DFT results

Crystal	Symmetry	System	Functional	Remark	Result
Cu2ZnGeSe4	I-4	holes	r2SCAN + SOC	The undoped crystal's own electrons and holes change the coefficient by 10 μV/K or more up to 10¹⁹ per cm³ at 600 K and up to 10²⁰ at 900 K, and the second set's often at heavier doping and lower temperature too. Those values, of which some even have their sign reversed, hang on the gap, and on giving electrons and holes the same relaxation time. r2SCAN usually makes a gap too narrow. HSE06 gives these bands a gap of 0.99 eV	thermopower S with 1e+18 carriers/cm³ at 900 K -110 μV K⁻¹; thermopower S with 1e+19 carriers/cm³ at 900 K 79 μV K⁻¹; thermopower S with 1e+20 carriers/cm³ at 900 K 309 μV K⁻¹; thermopower S with 1e+21 carriers/cm³ at 900 K 155 μV K⁻¹
monoclinic PtGeS3	C2/m, monoclinic	electron carriers	HSE06 + SOC	-	thermopower S with 1e+18 carriers/cm³ at 900 K -528 μV K⁻¹; thermopower S with 1e+19 carriers/cm³ at 900 K -332 μV K⁻¹; thermopower S with 1e+20 carriers/cm³ at 900 K -166 μV K⁻¹; thermopower S with 1e+21 carriers/cm³ at 900 K -101 μV K⁻¹
tetragonal ThOS	P4/nmm, tetragonal	electron carriers	r2SCAN + SOC	-	thermopower S with 1e+18 carriers/cm³ at 900 K -557 μV K⁻¹; thermopower S with 1e+19 carriers/cm³ at 900 K -360 μV K⁻¹; thermopower S with 1e+20 carriers/cm³ at 900 K -175 μV K⁻¹
cubic In8As7P	F-43m, cubic	hole carriers	r2SCAN + SOC	The undoped crystal's own electrons and holes change the coefficient by 10 μV/K or more up to 10¹⁸ per cm³ at 300 K, up to 10¹⁹ at 600 K and up to 10¹⁹ at 900 K, and the second set's often at heavier doping and lower temperature too. Those values, of which some even have their sign reversed, hang on the gap, and on giving electrons and holes the same relaxation time. r2SCAN usually makes a gap too narrow. HSE06 gives these bands a gap of 0.47 eV	thermopower S with 1e+18 carriers/cm³ at 900 K -76 μV K⁻¹; thermopower S with 1e+19 carriers/cm³ at 900 K 158 μV K⁻¹; thermopower S with 1e+20 carriers/cm³ at 900 K 245 μV K⁻¹; thermopower S with 1e+21 carriers/cm³ at 900 K 103 μV K⁻¹
Cs3As5O9	P31m	holes	r2SCAN + SOC	-	thermopower S with 1e+18 carriers/cm³ at 900 K 780 μV K⁻¹; thermopower S with 1e+19 carriers/cm³ at 900 K 582 μV K⁻¹; thermopower S with 1e+20 carriers/cm³ at 900 K 383 μV K⁻¹; thermopower S with 1e+21 carriers/cm³ at 900 K 179 μV K⁻¹
orthorhombic BiMg2VO6	Cmcm, orthorhombic	hole carriers	r2SCAN + SOC	-	thermopower S with 1e+18 carriers/cm³ at 900 K 792 μV K⁻¹; thermopower S with 1e+19 carriers/cm³ at 900 K 593 μV K⁻¹; thermopower S with 1e+20 carriers/cm³ at 900 K 395 μV K⁻¹; thermopower S with 1e+21 carriers/cm³ at 900 K 201 μV K⁻¹
CdCl2-type CdBr2	R-3m	holes	r2SCAN + SOC	-	thermopower S with 1e+18 carriers/cm³ at 900 K 853 μV K⁻¹; thermopower S with 1e+19 carriers/cm³ at 900 K 655 μV K⁻¹; thermopower S with 1e+20 carriers/cm³ at 900 K 457 μV K⁻¹; thermopower S with 1e+21 carriers/cm³ at 900 K 259 μV K⁻¹
orthorhombic Ca2SnO4	Cmce, orthorhombic	electron carriers	r2SCAN + SOC	-	thermopower S with 1e+18 carriers/cm³ at 900 K -532 μV K⁻¹; thermopower S with 1e+19 carriers/cm³ at 900 K -336 μV K⁻¹; thermopower S with 1e+20 carriers/cm³ at 900 K -155 μV K⁻¹